{"formula": "BC8 Si", "xc": "PW91", "energy relative to the lonsdaleite structure [meV/atom]": 151.6}
{"formula": "diamond-cubic Ge", "xc": "DFT (LDA)", "remark": "doubtful: it includes the strain energy of another functional's geometry", "energy relative to the lonsdaleite structure [meV/atom]": -15.60}